First-principles data

compound  symmetry  method  result
Pd5AgP  P4/mmm  PBEsol  resistivity at 300 K 9.4 μΩ cm
Cu2IrCl6  R-3  r2SCAN  share of sunlight that a flat surface absorbs 84 %; ratio of the second-greatest to the greatest of the three principal plasma energies 1